Computed values

Q: What does transition-state theory on rev-vdW-DF2//r²SCAN+rVV10 give for the reaction HfCl4 → HfCl3* + Cl* at a full inhibitor layer of acetylacetone (enol) (bound by Hacac → C5H7O2* + ½ H2; 2.7 per nm²) on clean tungsten (110) surface (10 Pa gas pressure, 1.48 nm² cell) (remark: not checked against measurements; from a constrained structure, not a true saddle; the top may be a constrained point on the way into the layer; with estimated vibrations)?
A: The Arrhenius activation energy of the reaction from the adsorbed state at 250 °C is 0.72 eV, the common logarithm of the forward reaction rate coefficient (per second, from the adsorbed state) at 250 °C is 4.9, the log k_b (base 10, backward reaction, s⁻¹) at 250 °C is 8.9 and the log10 of forward reaction events per site per second at 250 °C, disregarding the reverse reaction is -5.5.

Q: What does transition-state theory on optB88-vdW//r²SCAN+rVV10 give for the reaction N-H* + Ru(EtCp)(dmpd) → N-Ru(dmpd)* + EtCpH (Ru(EtCp)(dmpd) = (2,4-dimethylpentadienyl)(ethylcyclopentadienyl)ruthenium) at a full inhibitor layer of acetic acid (bound by AcOH + NH2* → C2H3O2* + NH3; 4.3 per nm²), less one molecule per cell, on a-Si₃N₄ slab terminated by NH₂ (4.3 nm⁻²) and NH (4.3 nm⁻²) (10 Pa gas pressure, 1.16 nm² cell) (remark: not checked against measurements; a spectator ligand has slipped on or left its metal; its edge-sharing tetrahedra may be unusually reactive; one patch of a glass that a learned potential made; the slab has a lower form; with estimated vibrations)?
A: The Arrhenius activation energy of the reaction from the adsorbed state at 250 °C is 2.81 eV, the common logarithm of the forward reaction rate coefficient (per second, from the adsorbed state) at 250 °C is -14.7, the log k_b (base 10, backward reaction, s⁻¹) at 250 °C is 8.6, the log10(k_des/s⁻¹) of the gaseous product at 250 °C is 12.9 and the log10 of the fraction of impinging molecules that react at 250 °C is -22.5.

Task: estimate the transition-state theory on ωB97M-V//r²SCAN+rVV10 result for the reaction O-H* + Ru(EtCp)2 → O-Ru(EtCp)* + EtCpH (Ru(EtCp)2 = bis(ethylcyclopentadienyl)ruthenium) at a full inhibitor layer of CF3COOH (bound by CF3COOH + OH* → C2O2F3* + H2O; 3.4 per nm²), less one molecule per cell, on a-SiO₂ with a surface OH coverage of 4.1 per nm² (10 Pa gas pressure, 1.45 nm² cell) (remark: not checked against measurements; an unconfirmed saddle; one patch of a glass that a learned potential made; the slab has a lower form; with estimated vibrations).
Answer: Arrhenius activation energy of the reaction from the adsorbed state at 250 °C 2.85 eV, common logarithm of the forward reaction rate coefficient (per second, from the adsorbed state) at 250 °C -16.4, log k_b (base 10, backward reaction, s⁻¹) at 250 °C 6.1 and log10 of the fraction of impinging molecules that react at 250 °C -26.7

Task: estimate the transition-state theory on HSE06-D3(BJ)//r²SCAN+rVV10 result for the reaction CH3O3S* + H2O → MeSO3H + OH* at a full inhibitor layer of methanesulfonic acid (bound by MeSO3H + OH* → CH3SO3* + H2O; 4.2 per nm²) on a-HfO₂ with a surface OH coverage of 6.7 per nm² (10 Pa gas pressure, 1.19 nm² cell) (remark: r2SCAN+rVV10 missed its lab check on layers' densities and losses; a higher saddle may lie on the way; an upper limit; one patch of a glass that a learned potential made).
Answer: Arrhenius activation energy of the reaction from the adsorbed state at 250 °C 2.53 eV, common logarithm of the forward reaction rate coefficient (per second, from the adsorbed state) at 250 °C -11.2 and log10 of the fraction of impinging molecules that react at 250 °C -20.5

Task: estimate the transition-state theory on r²SCAN+rVV10 result for the reaction [C2H3O2]* + Mo(C6H6)2 → [C2H3O2]Mo(C6H6)* + C6H6 at a full inhibitor layer of acetic acid (bound by AcOH + OH* → C2H3O2* + H2O; 5.4 per nm²), less one molecule per cell, on a-Al₂O₃ with a surface OH coverage of 7.2 per nm² (10 Pa gas pressure, 1.11 nm² cell) (remark: not checked against measurements; a lower path may exist; from a constrained structure, not a true saddle; one patch of a glass that a learned potential made; the constraint may raise the top; the reference layer relaxed to a lower form; the slab has a lower form; the true top may be higher; with estimated vibrations).
Answer: Arrhenius activation energy of the reaction from the adsorbed state at 250 °C 2.48 eV, log10(A / s⁻¹) for the reaction from the adsorbed state at 250 °C 11.7 and common logarithm of the forward reaction rate coefficient (per second, from the adsorbed state) at 250 °C -12.2

Q: What does transition-state theory on optB88-vdW//r²SCAN+rVV10 give for the reaction HfCp(NMe2)3 → C11H22HfN3* + H* (by C-H scission; HfCp(NMe2)3 = (cyclopentadienyl)tris(dimethylamido)hafnium) at a full inhibitor layer of pivalic acid (bound by tBuCOOH → C5H9O2* + ½ H2; 3.4 per nm²) on bare Cu(111) (1.48 nm² cell, gas at 10 Pa) (remark: not checked against measurements; an unconfirmed saddle; the inhibitors move aside, over an unknown barrier; with estimated vibrations)?
A: The Arrhenius activation energy of the reaction from the adsorbed state at 250 °C is 1.51 eV, the common logarithm of the forward reaction rate coefficient (per second, from the adsorbed state) at 250 °C is -1.8 and the log10 of the fraction of impinging molecules that react at 250 °C is -13.9.

Task: estimate the transition-state theory on rev-vdW-DF2//r²SCAN+rVV10 result for the reaction O-H* + HfCl4 → O-HfCl3* + HCl at a full inhibitor layer of butanethiol (bound by BuSH + OH* → C4H9S* + H2O; 3.1 per nm²) on a-Ta₂O₅ with a surface OH coverage of 4.7 per nm² (10 Pa gas pressure, 1.27 nm² cell) (remark: not checked against measurements; an unconfirmed saddle; one patch of a glass that a learned potential made; the slab has a lower form; with estimated vibrations).
Answer: Arrhenius activation energy of the reaction from the adsorbed state at 250 °C 0.71 eV, common logarithm of the forward reaction rate coefficient (per second, from the adsorbed state) at 250 °C 6.3 and log10 of the fraction of impinging molecules that react at 250 °C -0.3

Task: estimate the transition-state theory on rev-vdW-DF2//r²SCAN+rVV10 result for the reaction MoOF4 → MoOF3* + F* at a full inhibitor layer of (dimethylamino)trimethylsilane (bound by SiMe3(NMe2) → SiC5H14N* + ½ H2; 2.0 per nm²) on bare Mo(110) (1.54 nm² cell, gas at 10 Pa) (remark: not checked against measurements; the inhibitors move aside, over an unknown barrier; with estimated vibrations).
Answer: Arrhenius activation energy of the reaction from the adsorbed state at 400 °C 0.10 eV, common logarithm of the forward reaction rate coefficient (per second, from the adsorbed state) at 400 °C 12.5, log k_b (base 10, backward reaction, s⁻¹) at 400 °C 12.0 and log10 of forward reaction events per site per second at 400 °C, disregarding the reverse reaction 4.2